Computed values

compound  space group  method  remark  net spin moment [μ_B/atom]
terbium disulfide  P21/c, #14  DFT (PBEsol)  4f moments left out  0.00